Calculated properties

Si (Fd-3m) doped with 0.781 at.% substitutional In (3.9×10²⁰ cm⁻³), periodic array of neutral dopants, at the undoped r2SCAN lattice, no spin-orbit coupling by HSE06 on r²SCAN geometries (remark: this method missed its lab check) -> calculated change in the band gap on doping (between the host-like band edges) -0.148 eV
BAs (F-43m) with Se on 6.25% of the As sites (2.3×10²¹ cm⁻³), periodic array of neutral dopants, at the undoped r2SCAN lattice, no spin-orbit coupling by LAK on r²SCAN geometries (remark: the same calculation in HSE06 missed its lab check) -> calculated change in the band gap on doping (between the host-like band edges) -0.023 eV
GaAs (F-43m) with Hf replacing 3.12% of the Ga atoms (6.9×10²⁰ cm⁻³), periodic array of neutral dopants, at the undoped r2SCAN lattice, no spin-orbit coupling by TASK on r²SCAN geometries (remark: the same calculation in HSE06 missed its lab check) -> calculated change in the band gap on doping (between the host-like band edges) 0.129 eV
Mg-doped BP (F-43m, 3.12% of B sites substituted, 1.3×10²¹ cm⁻³), periodic array of neutral dopants, at the undoped r2SCAN lattice, no spin-orbit coupling by TASK on r²SCAN geometries (remark: the same calculation in HSE06 missed its lab check) -> calculated change in the band gap on doping (between the host-like band edges) -0.223 eV
O-substituted 2H-WSe2 (P63/mmc, 1% of Se replaced, N_O = 3.2×10²⁰ cm⁻³), bulk layered crystal, periodic array of neutral dopants, at the undoped r2SCAN+rVV10 lattice, no spin-orbit coupling by LAK on r²SCAN+rVV10 geometries (remark: the same calculation in HSE06 missed its lab check) -> calculated change in the band gap on doping (between the host-like band edges) -0.003 eV
InAlP2 (P-4m2) with 3.12% of the P sites occupied by Se (6.8×10²⁰ cm⁻³), ordered alloy, periodic array of neutral dopants, at the undoped r2SCAN lattice, no spin-orbit coupling by TASK on r²SCAN geometries (remark: the same calculation in HSE06 missed its lab check; the band edge that is followed isn't the host's outermost in this method) -> calculated change in the band gap on doping (between the host-like band edges) -0.013 eV
Si-substituted 2H-MoSe2 (P63/mmc, 2.08% of Se replaced, N_Si = 6.7×10²⁰ cm⁻³), bulk layered crystal, periodic array of neutral dopants, at the undoped r2SCAN+rVV10 lattice, no spin-orbit coupling by TASK on r²SCAN+rVV10 geometries (remark: not checked against measurements; other states lie between the host-like edges) -> calculated change in the band gap on doping (between the host-like band edges) 0.064 eV
AlAs (F-43m) with Ge on 3.12% of the Al sites (6.8×10²⁰ cm⁻³), periodic array of neutral dopants, at the undoped r2SCAN lattice, no spin-orbit coupling by DFT (r2SCAN) (remark: not checked against measurements) -> calculated change in the band gap on doping (between the host-like band edges) -0.006 eV
Ta-doped Zn2SnO4 (P4122), 25% Ta_Sn, 3.1×10²¹ cm⁻³, periodic array of neutral dopants, at the undoped r2SCAN lattice, no spin-orbit coupling by DFT (r2SCAN) (remark: the same calculation in HSE06 missed its lab check) -> calculated change in the band gap on doping (between the host-like band edges) 0.283 eV
2H-MoS2 (P63/mmc) with Ti on 2% of the Mo sites (3.7×10²⁰ cm⁻³), bulk layered crystal, periodic array of neutral dopants, at the undoped r2SCAN+rVV10 lattice, no spin-orbit coupling by TASK on r²SCAN+rVV10 geometries (remark: not checked against measurements; the band edge that is followed isn't the host's outermost in this method; its carriers just fill a band of the ordered array, and might be free in a random alloy) -> calculated change in the band gap on doping (between the host-like band edges) -0.087 eV
R-3c α-Ga2O3 with 1.56% Al_Ga (Al concentration 6.5×10²⁰ cm⁻³), periodic array of neutral dopants, at the undoped r2SCAN lattice, no spin-orbit coupling by LAK on r²SCAN geometries (remark: the same calculation in HSE06 missed its lab check) -> calculated change in the band gap on doping (between the host-like band edges) 0.013 eV
InP (F-43m) with Hg on 6.25% of the In sites (1.2×10²¹ cm⁻³), periodic array of neutral dopants, at the undoped r2SCAN+rVV10 lattice, no spin-orbit coupling by DFT (r2SCAN) (remark: the same calculation in HSE06 missed its lab check) -> calculated change in the band gap on doping (between the host-like band edges) -0.126 eV